At the r2SCAN+rVV10 level, w-Al0.75Sc0.25N:Ga with Ga at 16.7% of cation sites ((0001) growth plane, -1% biaxial strain, disorder represented by a single quasi-random Al28Sc12Ga8N48 supercell) (remark: not checked against measurements) shows an open-circuit longitudinal sound velocity along the c axis of 9.01 km s⁻¹.

At the GGA-PBEsol level, wurtzite AlN with Sc on 33.3% of the cation sites ((0001) film at -1% biaxial strain, one quasi-random Al32Sc16N48 cell) (remark: not checked against measurements) shows an open-circuit longitudinal sound velocity along the c axis of 8.69 km s⁻¹.

According to GGA-PBEsol, w-AlN:Nd with Nd at 8.33% of cation sites (σ = 0, single SQS configuration, Al44Nd4N48) has an open-circuit longitudinal sound velocity along the c axis of 9.43 km s⁻¹.

At the GGA-PBEsol level, w-GaN:Yb with Yb at 25% of cation sites (σ = 0, single SQS configuration, Ga36Yb12N48) (remark: not checked against measurements) shows an open-circuit longitudinal sound velocity along the c axis of 6.01 km s⁻¹.

According to r2SCAN+rVV10, w-AlN:Gd with Gd at 16.7% of cation sites ((0001) growth plane, +2% biaxial strain, disorder represented by a single quasi-random Al40Gd8N48 supercell) (remark: not checked against measurements) has an open-circuit longitudinal sound velocity along the c axis of 8.32 km s⁻¹.

At the GGA-PBEsol level, wz-ZnO ((0001) film, equibiaxial strain +3% (tensile positive)) (remark: not checked against measurements) shows an open-circuit longitudinal sound velocity along the c axis of 5.80 km s⁻¹.

According to r²SCAN, w-GaN:In with In at 33.3% of cation sites ((0001) growth plane, +3% biaxial strain, disorder represented by a single quasi-random Ga32In16N48 supercell) (remark: not checked against measurements) has an open-circuit longitudinal sound velocity along the c axis of 6.77 km s⁻¹.

At the GGA-PBEsol level, wurtzite GaN with In on 16.7% of the cation sites ((0001) film at 0% biaxial strain, one quasi-random Ga40In8N48 cell) (remark: not checked against measurements) shows an open-circuit longitudinal sound velocity along the c axis of 7.45 km s⁻¹.